Computed values

Co$_2$PtSc (No. 123) was studied in DFT-PBEsol (remark: doubtful: it relaxed to a cell whose proportions differ from the given one's by over 8%), where its electronic DOS in a window of about ±0.2 eV centered on the Fermi energy equals 1.163 states/eV per atom, its average band velocity magnitude at E$_F$ equals 2.434 10⁵ m/s, its spin polarization ratio near the Fermi energy equals -77.67 %, its VRH shear modulus G equals 74.36 GPa, its Young's modulus (Voigt–Reuss–Hill average) equals 196.2 GPa and its elastic stiffness coefficient c$_{11}$ equals 255.8 GPa.